Calculated properties

When the two-HF pathway for Si–N cleavage of the silicon nitride model cluster Si(NH2)F2-NHSiH3 in water (3 further explicit waters, etchant at 1 mol/L, its parts already together, associative path) is calculated with ωB97M-V/C-PCM//B3LYP-D4 (remark: this method missed its lab check), the Gibbs energy ΔG of the post-reactive complex relative to the reactants at infinite separation (25 °C) is -119.0 kJ/mol.

We ran r2SCAN-D4/SMD//B3LYP-D4 on Si–N bond cleavage in Si(CH3)2(NH2)-NHSiH3 (SiCN cluster model) by two HF molecules in aqueous solution (3 further explicit waters, etchant at 1 mol/L, its parts already together, associative path) (remark: this method missed its lab check) and found that its Gibbs energy ΔG of the post-reactive complex relative to the reactants at infinite separation (25 °C) is -78.7 kJ/mol.

We ran r2SCAN-D4/SMD//B3LYP-D4 on the aqueous cleavage of the Si-Si bond of Si(OH)F-Si on an edge of a ten-atom cage cut from silicon and capped with H, as on a (100) face (a cluster model of silicon) by acid hydrolysis with H3O⁺ (3 further explicit waters, etchant at 1 mol/L, associative path) (remark: this method missed its lab check; probably too high, as the hydronium must stay beside the bond) and found that its Gibbs energy ΔG of the post-reactive complex relative to the reactants at infinite separation (25 °C) is -46.2 kJ/mol.

We ran DLPNO-CCSD(T)/CBS//B3LYP-D4 plus ωB97M-V/SMD solvation on the breaking of the Si-O bond in a cluster model of SiO2, Si(OH)2F-OSiH3, on reaction with HF in the aqueous phase (2 further explicit waters, etchant at 1 mol/L, associative path) (remark: this method missed its lab check) and found that its Gibbs energy ΔG of the post-reactive complex relative to the reactants at infinite separation (25 °C) is 13.6 kJ/mol.

When the aqueous cleavage of the Si-Ge bond of Si(GeH3)(OH)2-GeH3 (a cluster model of SiGe) by F⁻ (6 further explicit waters, etchant at 1 mol/L, associative path) is calculated with ωB97M-V/C-PCM//B3LYP-D4 (remark: this method missed its lab check), the Gibbs energy ΔG of the post-reactive complex relative to the reactants at infinite separation (25 °C) is -79.9 kJ/mol.

When the breaking of the In-N bond in a cluster model of InN, InCl2(H2O)-NH2, on reaction with HF in the aqueous phase (3 further explicit waters, etchant at 1 mol/L, a path on which the metal first binds the new group) is calculated with r2SCAN-D4/SMD//B3LYP-D4 (remark: this method missed its lab check; includes the metal's uptake of water; the metal may hold too few waters), the Gibbs energy ΔG of the post-reactive complex relative to the reactants at infinite separation (25 °C) is -24.8 kJ/mol.

We ran PBE0-D3(BJ)/SMD//B3LYP-D4 on Si–O bond cleavage in Si(OSiH3)(OH)F-OSiH3 (SiO2 cluster model) by two HF molecules in aqueous solution (3 further explicit waters, etchant at 1 mol/L, its parts already together, associative path) (remark: this method missed its lab check) and found that its Gibbs energy ΔG of the post-reactive complex relative to the reactants at infinite separation (25 °C) is 18.0 kJ/mol.

We ran ωB97M-V/SMD//B3LYP-D4 on wet-etch acid hydrolysis of the Si-O bond of Si(CF3)(OH)2-OSiH3 by H3O⁺ in water (cluster model of a low-κ film or silane monolayer) (3 further explicit waters, etchant at 1 mol/L, associative path) (remark: this method missed its lab check; probably too high, as the hydronium must stay beside the bond) and found that its Gibbs energy ΔG of the post-reactive complex relative to the reactants at infinite separation (25 °C) is 57.6 kJ/mol.

When the aqueous Ge(SiH3)(OH)2-SiH3 + OH⁻ reaction (Ge–Si cleavage, SiGe cluster model) (6 further explicit waters, etchant at 1 mol/L, associative path) is calculated with r2SCAN-D4/SMD//B3LYP-D4 (remark: this method missed its lab check), the Gibbs energy ΔG of the post-reactive complex relative to the reactants at infinite separation (25 °C) is -29.9 kJ/mol.

When the Si–N bond-breaking reaction between HF and Si(NH2)2(OH)-NHSiH3 (silicon nitride in the cluster approximation) under aqueous conditions (no further explicit waters, etchant at 1 mol/L, associative path) is calculated with DLPNO-CCSD(T)/CBS//B3LYP-D4 plus ωB97M-V/SMD solvation (remark: this method missed its lab check), the Gibbs energy ΔG of the post-reactive complex relative to the reactants at infinite separation (25 °C) is -61.3 kJ/mol.

When the cleavage of the Si–O bond by aqueous F⁻ in the SiF3-OSiH3 cluster model of SiO2 (2 further explicit waters, etchant at 1 mol/L, associative path) is calculated with DLPNO-CCSD(T)/CBS//B3LYP-D4 plus ωB97M-V/SMD solvation (remark: this method missed its lab check), the Gibbs energy ΔG of the post-reactive complex relative to the reactants at infinite separation (25 °C) is -33.7 kJ/mol.

When the cleavage of the Zr–O bond by aqueous F⁻ in the Zr(OH)F2-OZr(OH)3 cluster model of ZrO2 (3 further explicit waters, etchant at 1 mol/L, a path on which the metal first binds the new group) is calculated with PBE0-D3(BJ)/SMD//B3LYP-D4 (remark: this method missed its lab check; includes the metal's uptake of water; the metal may hold too few waters; forms with a further bridge, which can be much lower, were left out), the Gibbs energy ΔG of the post-reactive complex relative to the reactants at infinite separation (25 °C) is -66.4 kJ/mol.